Relaxed structures from a DFT study of the In vacancy at the In core of the Lomer edge dislocation in InP (F-43m)

They can include metastable forms and reference structures, such as a clean host or a free molecule. Learned potentials proposed many of the starting structures, and made any amorphous part.

The defect in the dipole's cell (In279P280, charge -1), relaxed in r2SCAN:
559
Lattice="20.6708 -20.9767 -2.0937 20.6722 20.9767 2.0832 0 0 16.707" pbc="T T T"
P 11.123 -5.489 -0.245
P 7.045 -5.225 -0.174
In 8.958 -6.825 -0.081
In 12.285 -1.41 -0.127
In 20.701 -18.76 -0.006
P 22.86 -17.256 -0.004
P 18.736 -17.194 -0.004
In 21.278 -12.776 -0.003
In 25.407 -12.815 -0.003
In 17.22 -12.658 0.003
In 13.136 -12.456 -0.001
P 27.558 -11.361 -0.007
P 23.36 -11.267 -0.003
P 19.292 -11.209 -0.001
P 11.026 -11.101 0
P 15.241 -11.11 0.01
In 13.168 -6.947 -0.043
In 17.259 -6.873 0.011
In 21.226 -6.742 -0.007
In 25.374 -6.733 -0.007
In 29.598 -6.662 -0.008
In 33.803 -6.663 -0.007
P 15.179 -5.482 0.032
P 19.146 -5.223 -0.006
P 23.247 -5.217 -0.007
P 27.424 -5.174 -0.007
P 35.977 -5.179 -0.01
P 31.699 -5.076 -0.008
In 16.259 -0.853 0.001
In 1.553 -0.761 -0.001
In 5.671 -0.825 -0.006
In 20.45 -0.758 -0.005
In 24.675 -0.726 -0.005
In 34.431 -0.65 -0.009
In 38.693 -0.731 -0.012
In 28.946 -0.647 -0.008
P 8.958 -8.234 2.023
In 10.997 -4.133 1.987
P 9.056 -2.575 1.962
P 12.943 -2.588 2.04
In 25.646 14.272 2.014
P 20.227 -20.202 2.083
In 23.128 -15.787 2.085
In 19.013 -15.737 2.088
P 25.297 -14.339 2.077
P 21.12 -14.245 2.087
P 17.117 -14.082 2.092
In 19.316 -9.769 2.092
In 23.38 -9.763 2.085
In 27.557 -9.809 2.082
In 11.014 -9.674 2.068
In 15.213 -9.682 2.081
P 13.111 -8.3 2.074
P 17.287 -8.272 2.103
P 25.461 -8.258 2.082
P 21.323 -8.223 2.083
P 29.623 -8.222 2.081
In 7.056 -4.031 2.053
In 14.978 -4.012 2.078
In 18.899 -3.762 2.084
In 23.017 -3.731 2.083
In 27.269 -3.656 2.082
In 36.115 -3.66 2.079
In 31.693 -3.516 2.08
P 5.255 -2.283 2.08
P 16.779 -2.277 2.084
P 20.873 -2.211 2.083
P 25.041 -2.198 2.084
P 38.338 -2.204 2.077
P 29.359 -2.105 2.08
P 34.023 -2.109 2.08
In 8.527 1.948 2.061
In 13.489 1.944 2.056
In 4.21 2.186 2.092
In 17.817 2.178 2.08
In 22.007 2.223 2.084
In 26.085 2.263 2.083
In 37.296 2.257 2.079
In 29.912 2.757 2.084
In 33.467 2.753 2.078
P 11.011 3.181 2.077
P 6.485 3.569 2.068
P 15.541 3.556 2.062
P 19.841 3.715 2.081
P 23.973 3.789 2.082
P 27.805 4.078 2.084
P 35.575 4.072 2.079
P 31.692 4.472 2.082
In 8.949 8.002 2.088
In 13.1 8 2.086
In 17.317 8.161 2.084
In 21.46 8.225 2.081
In 25.516 8.343 2.084
In 29.586 8.523 2.082
P 11.025 9.593 2.086
P 15.165 9.614 2.085
P 19.365 9.714 2.081
P 23.449 9.799 2.077
P 27.497 9.891 2.085
In 17.367 14.245 2.084
In 21.544 14.251 2.08
P 19.499 15.756 2.081
P 23.627 15.771 2.074
P 11.014 -5.509 4.119
In 9.641 -1.252 4.125
In 23.467 11.278 4.144
In 27.531 11.345 4.14
P 25.496 12.808 4.106
In 20.701 -18.76 4.172
P 22.865 -17.265 4.169
P 18.735 -17.196 4.175
In 21.272 -12.773 4.175
In 25.411 -12.828 4.169
In 17.199 -12.637 4.172
In 13.121 -12.436 4.17
P 27.558 -11.366 4.168
P 23.362 -11.273 4.171
P 19.285 -11.207 4.18
P 11.016 -11.067 4.164
P 15.22 -11.081 4.173
In 8.947 -6.9 4.163
In 13.086 -6.898 4.168
In 17.192 -6.823 4.172
In 21.211 -6.74 4.17
In 25.368 -6.734 4.169
In 29.593 -6.663 4.168
In 33.795 -6.664 4.169
P 6.933 -5.418 4.161
P 15.107 -5.424 4.169
P 19.129 -5.225 4.172
P 23.24 -5.221 4.17
P 27.421 -5.176 4.17
P 35.964 -5.179 4.166
P 31.693 -5.076 4.168
In 12.379 -1.251 4.162
In 5.706 -0.858 4.169
In 1.558 -0.763 4.176
In 16.32 -0.844 4.176
In 20.479 -0.756 4.173
In 24.688 -0.726 4.173
In 38.693 -0.731 4.166
In 28.951 -0.647 4.17
In 34.43 -0.649 4.169
P 7.931 0.587 4.163
P 14.092 0.59 4.166
P 3.75 0.735 4.174
P 18.285 0.74 4.172
P 22.482 0.782 4.174
P 36.694 0.845 4.168
P 26.687 0.851 4.172
P 30.572 1.38 4.173
P 32.806 1.377 4.168
In 11.019 4.783 4.173
In 6.671 5.07 4.166
In 15.371 5.066 4.159
In 19.591 5.195 4.17
In 23.707 5.254 4.172
In 27.695 5.51 4.173
In 35.689 5.502 4.169
In 31.692 5.822 4.171
P 8.925 6.423 4.172
P 13.118 6.42 4.17
P 17.418 6.636 4.165
P 21.599 6.743 4.167
P 25.602 6.912 4.174
P 29.59 7.14 4.174
P 33.797 7.137 4.173
In 11.028 11.159 4.176
In 15.171 11.167 4.174
In 19.358 11.219 4.171
P 17.27 12.718 4.171
P 13.102 12.752 4.175
P 21.415 12.765 4.165
In 19.694 17.241 4.172
In 23.813 17.223 4.172
P 21.829 18.762 4.171
In 25.525 8.368 6.249
P 23.451 9.815 6.237
P 27.502 9.932 6.234
In 25.526 14.158 6.246
P 20.227 -20.205 6.258
In 23.127 -15.789 6.255
In 19.003 -15.73 6.26
P 25.295 -14.339 6.261
P 21.118 -14.248 6.258
P 17.107 -14.071 6.26
In 23.374 -9.763 6.256
In 27.553 -9.809 6.255
In 11.018 -9.678 6.262
In 15.208 -9.676 6.262
In 19.295 -9.747 6.259
P 8.929 -8.294 6.261
P 13.109 -8.295 6.263
P 25.456 -8.258 6.257
P 17.265 -8.242 6.262
P 21.317 -8.221 6.258
P 29.619 -8.223 6.255
In 11.009 -4.132 6.264
In 7.053 -4.006 6.258
In 14.985 -4.012 6.263
In 18.906 -3.76 6.261
In 23.022 -3.734 6.259
In 27.271 -3.658 6.258
In 36.113 -3.662 6.255
In 31.692 -3.517 6.257
P 9.068 -2.575 6.265
P 12.962 -2.59 6.266
P 5.24 -2.282 6.262
P 16.791 -2.279 6.262
P 20.882 -2.213 6.26
P 25.045 -2.2 6.26
P 38.336 -2.204 6.254
P 29.361 -2.107 6.257
P 34.021 -2.11 6.257
In 8.515 1.975 6.263
In 13.527 1.986 6.264
In 4.213 2.174 6.264
In 17.835 2.186 6.263
In 22.016 2.228 6.263
In 26.089 2.267 6.261
In 37.294 2.258 6.257
In 29.912 2.759 6.262
In 33.466 2.755 6.257
P 11.021 3.183 6.263
P 6.473 3.582 6.263
P 15.573 3.587 6.262
P 19.855 3.726 6.264
P 23.979 3.797 6.264
P 27.807 4.083 6.264
P 35.573 4.074 6.259
P 31.691 4.475 6.262
In 8.948 7.993 6.263
In 13.101 7.991 6.262
In 17.312 8.147 6.261
In 21.466 8.231 6.25
In 29.582 8.546 6.252
P 11.025 9.586 6.262
P 15.163 9.608 6.261
P 19.36 9.707 6.257
In 17.348 14.24 6.261
In 21.505 14.238 6.259
P 19.472 15.752 6.26
P 23.583 15.751 6.255
In 20.7 -18.761 8.345
P 22.86 -17.258 8.342
P 18.735 -17.197 8.345
In 21.27 -12.773 8.342
In 25.402 -12.814 8.341
In 17.197 -12.636 8.347
P 27.555 -11.361 8.344
P 23.354 -11.265 8.345
P 19.283 -11.207 8.338
In 21.211 -6.741 8.348
In 25.368 -6.735 8.346
In 29.593 -6.663 8.344
In 33.794 -6.665 8.345
P 19.129 -5.225 8.349
P 23.24 -5.222 8.348
P 27.42 -5.177 8.347
P 35.964 -5.18 8.343
P 31.692 -5.077 8.345
In 16.318 -0.845 8.349
In 20.477 -0.758 8.348
In 24.688 -0.727 8.348
In 34.43 -0.652 8.345
In 38.693 -0.733 8.342
In 28.95 -0.649 8.346
P 22.481 0.779 8.35
P 26.686 0.849 8.347
P 36.693 0.842 8.344
P 30.57 1.378 8.348
P 32.804 1.373 8.343
In 23.716 5.272 8.348
In 27.694 5.524 8.348
In 35.679 5.513 8.343
In 31.685 5.834 8.345
P 21.606 6.76 8.349
P 25.609 6.94 8.348
P 29.586 7.161 8.346
P 33.788 7.153 8.345
In 11.023 11.159 8.349
In 15.163 11.165 8.35
In 19.342 11.214 8.346
In 23.423 11.236 8.346
In 27.502 11.305 8.346
P 17.258 12.715 8.348
P 25.448 12.743 8.344
P 13.096 12.752 8.35
P 21.396 12.756 8.347
In 19.69 17.239 8.348
In 23.803 17.209 8.346
P 21.828 18.759 8.347
In 13.121 -12.436 8.353
P 11.016 -11.067 8.36
P 15.218 -11.079 8.351
In 8.948 -6.901 8.36
In 13.085 -6.898 8.359
In 17.191 -6.822 8.352
P 11.014 -5.508 8.409
P 6.932 -5.42 8.354
P 15.105 -5.423 8.358
In 9.639 -1.253 8.408
In 12.377 -1.252 8.37
In 5.706 -0.859 8.355
In 1.559 -0.765 8.352
P 7.93 0.587 8.361
P 14.09 0.589 8.361
P 3.75 0.735 8.352
P 18.284 0.739 8.351
In 11.019 4.783 8.353
In 6.67 5.069 8.362
In 15.373 5.068 8.365
In 19.599 5.204 8.353
P 8.924 6.423 8.354
P 13.119 6.421 8.354
P 17.421 6.638 8.358
P 20.222 -20.202 10.435
In 23.123 -15.786 10.43
In 19.01 -15.737 10.432
P 25.282 -14.321 10.43
P 21.116 -14.243 10.432
P 17.115 -14.081 10.427
In 19.315 -9.77 10.427
In 23.378 -9.762 10.434
In 27.556 -9.807 10.432
In 15.211 -9.681 10.443
P 17.285 -8.272 10.419
P 25.459 -8.257 10.435
P 21.321 -8.222 10.436
P 29.622 -8.221 10.433
In 14.972 -4.009 10.449
In 18.897 -3.763 10.437
In 23.016 -3.733 10.435
In 27.268 -3.658 10.435
In 36.115 -3.661 10.432
In 31.692 -3.517 10.434
P 5.255 -2.283 10.445
P 16.776 -2.278 10.441
P 20.871 -2.212 10.438
P 25.04 -2.2 10.437
P 38.338 -2.205 10.431
P 29.358 -2.107 10.434
P 34.022 -2.111 10.434
In 4.21 2.185 10.434
In 17.818 2.18 10.442
In 22.008 2.227 10.436
In 26.084 2.267 10.434
In 37.292 2.258 10.43
In 29.909 2.759 10.434
In 33.464 2.754 10.429
P 11.011 3.181 10.448
P 19.842 3.719 10.441
P 23.973 3.795 10.432
P 27.804 4.082 10.432
P 35.572 4.073 10.427
P 31.689 4.475 10.429
In 8.947 8.002 10.437
In 13.099 8 10.438
In 17.317 8.162 10.441
In 21.467 8.233 10.446
In 25.526 8.368 10.447
In 29.582 8.546 10.439
P 11.023 9.593 10.438
P 15.163 9.614 10.44
P 19.365 9.715 10.44
In 17.348 14.239 10.437
In 21.505 14.238 10.436
In 25.524 14.157 10.442
P 19.472 15.752 10.437
P 23.582 15.751 10.437
In 11.014 -9.674 10.456
P 13.109 -8.297 10.454
P 8.958 -8.234 10.5
In 10.994 -4.131 10.541
In 7.056 -4.033 10.459
P 12.938 -2.584 10.495
In 8.528 1.943 10.467
In 13.488 1.944 10.47
P 6.486 3.566 10.458
P 15.541 3.557 10.462
P 23.452 9.816 10.457
P 27.503 9.933 10.458
P 9.053 -2.575 10.57
In 20.695 -18.758 12.523
P 22.85 -17.251 12.522
P 18.731 -17.192 12.523
In 21.277 -12.776 12.523
In 25.406 -12.815 12.522
In 17.219 -12.658 12.516
In 13.135 -12.456 12.524
P 27.556 -11.36 12.522
P 23.359 -11.266 12.523
P 19.292 -11.209 12.52
P 11.025 -11.101 12.524
P 15.24 -11.11 12.513
In 17.257 -6.874 12.512
In 21.225 -6.742 12.527
In 25.373 -6.734 12.524
In 29.597 -6.661 12.522
In 33.802 -6.662 12.523
P 15.177 -5.481 12.494
P 19.144 -5.223 12.528
P 23.246 -5.218 12.525
P 27.424 -5.175 12.525
P 35.976 -5.179 12.521
P 31.698 -5.076 12.522
In 16.251 -0.852 12.522
In 1.552 -0.762 12.529
In 5.672 -0.82 12.528
In 20.448 -0.757 12.523
In 24.674 -0.726 12.524
In 34.43 -0.65 12.522
In 38.692 -0.732 12.519
In 28.945 -0.647 12.522
P 18.233 0.723 12.53
P 3.721 0.761 12.523
P 22.459 0.776 12.525
P 26.676 0.849 12.522
P 36.692 0.844 12.52
P 30.568 1.38 12.523
P 32.802 1.375 12.518
In 11.012 4.799 12.527
In 6.656 5.098 12.522
In 15.371 5.087 12.529
In 19.589 5.198 12.528
In 23.705 5.254 12.523
In 27.693 5.51 12.523
In 35.687 5.503 12.516
In 31.691 5.822 12.519
P 8.918 6.436 12.527
P 13.115 6.431 12.528
P 17.421 6.647 12.53
P 21.598 6.745 12.528
P 25.6 6.913 12.522
P 29.588 7.141 12.518
P 33.795 7.137 12.516
In 11.026 11.162 12.527
In 15.171 11.17 12.528
In 19.359 11.223 12.528
In 23.466 11.276 12.55
P 17.269 12.72 12.528
P 13.101 12.755 12.528
P 21.416 12.767 12.531
In 19.694 17.24 12.525
In 23.813 17.222 12.521
P 21.829 18.76 12.523
In 13.162 -6.943 12.571
In 8.958 -6.827 12.605
P 7.942 0.543 12.571
P 13.949 0.491 12.579
In 27.531 11.345 12.552
P 25.494 12.805 12.58
P 7.036 -5.238 12.68
In 12.25 -1.403 12.657
P 11.117 -5.483 12.779
In 9.46 -1.471 12.886
P 20.223 -20.201 14.611
In 23.124 -15.786 14.614
In 19.01 -15.736 14.614
P 25.283 -14.321 14.614
P 21.118 -14.243 14.614
P 17.117 -14.078 14.613
In 19.325 -9.772 14.613
In 23.385 -9.765 14.613
In 27.559 -9.808 14.611
In 11.027 -9.711 14.616
In 15.265 -9.739 14.615
P 13.158 -8.387 14.616
P 8.938 -8.331 14.616
P 17.298 -8.272 14.615
P 25.464 -8.257 14.612
P 21.33 -8.225 14.613
P 29.624 -8.221 14.611
P 10.995 -4.232 14.624
In 15.028 -4.158 14.617
In 18.857 -3.761 14.614
In 22.998 -3.73 14.612
In 27.262 -3.655 14.612
In 36.128 -3.659 14.609
In 7.576 -3.498 14.593
In 31.695 -3.516 14.611
P 12.809 -3.004 14.615
P 5.345 -2.263 14.614
P 16.695 -2.294 14.614
P 20.838 -2.215 14.613
P 25.026 -2.199 14.613
P 38.359 -2.207 14.607
P 29.355 -2.106 14.61
P 34.03 -2.112 14.61
In 8.469 2.014 14.612
In 13.48 2.001 14.614
In 4.197 2.189 14.616
In 17.809 2.182 14.614
In 22.002 2.224 14.613
In 26.081 2.263 14.611
In 37.292 2.258 14.608
In 29.91 2.757 14.613
In 33.465 2.752 14.607
P 10.992 3.204 14.616
P 6.443 3.615 14.616
P 15.545 3.578 14.615
P 19.836 3.715 14.615
P 23.969 3.789 14.611
P 27.803 4.077 14.611
P 35.572 4.073 14.606
P 31.689 4.472 14.609
In 8.947 8.005 14.616
In 13.099 8.004 14.616
In 17.316 8.164 14.616
In 21.46 8.226 14.615
In 25.516 8.344 14.611
In 29.585 8.523 14.61
P 11.024 9.596 14.616
P 15.164 9.616 14.617
P 19.366 9.716 14.615
P 23.449 9.8 14.619
P 27.497 9.892 14.607
In 17.366 14.246 14.616
In 21.543 14.252 14.617
P 19.498 15.756 14.617
P 23.625 15.771 14.619
In 25.637 14.265 14.673
In 9.497 -1.424 16.391
P 13.962 0.497 16.653
P 7.934 0.551 16.66
P 18.237 0.723 16.697
P 3.723 0.761 16.71
P 22.46 0.774 16.701
P 26.677 0.848 16.7
P 36.694 0.845 16.697
P 30.569 1.379 16.702
P 32.804 1.375 16.696
In 11.012 4.799 16.704
In 6.657 5.099 16.709
In 15.372 5.086 16.701
In 19.589 5.197 16.702
In 23.706 5.253 16.701
In 27.694 5.507 16.701
In 35.691 5.502 16.696
In 31.694 5.82 16.699
P 8.919 6.436 16.706
P 13.115 6.431 16.704
P 17.422 6.646 16.702
P 21.598 6.744 16.701
P 25.602 6.91 16.701
P 29.59 7.136 16.699
P 33.799 7.136 16.698
In 11.028 11.163 16.705
In 15.172 11.171 16.705
In 19.357 11.224 16.703
In 23.447 11.259 16.702
In 27.506 11.284 16.7
P 17.27 12.721 16.703
P 13.103 12.755 16.705
P 21.415 12.768 16.702
P 25.485 12.763 16.7
In 19.729 17.248 16.702
In 23.9 17.236 16.7
P 21.884 18.754 16.701
